Calculated properties

When interstitial F next to interstitial O in 4H-SiC [P63mc] (in its lowest form at each charge) is calculated with DD-r²SCAN (remark: not checked against measurements), the relaxation volume in charge state -1 with the Fermi level at the valence band maximum is 16.4 Å³, the relaxation volume in charge state -1 with the Fermi level at the conduction band minimum is 15.9 Å³, the ∂E^f/∂ε_biax, (001) plane, tensile ε > 0, q = -1, E_F = VBM is -175 meV/%, the strain derivative of the defect formation energy for uniaxial stress along [100] (tensile strain positive), charge state -1, E_F at the VBM, minimum over defect orientations is -85 meV/% and the maximum strain derivative of the defect formation energy over orientations, uniaxial tension along [100], charge state -1, Fermi level at the VBM is -39 meV/%.

We ran r2SCAN on a Hg dopant on a Hf site in monoclinic hafnia (in its lowest form at each charge) (remark: not checked against measurements) and found that its relaxation volume in charge state -2 with the Fermi level at the valence band maximum is 11.2 Å³, its relaxation volume in charge state -2 with the Fermi level at the conduction band minimum is 9.5 Å³, its ∂E^f/∂ε_biax, (001) plane, tensile ε > 0, q = -2, E_F = VBM is -239 meV/% and its linear coefficient of E_f(ε) for uniaxial stress in the [100] direction, ε > 0 in tension, charge state -2, ε_F at the VBM is -128 meV/%.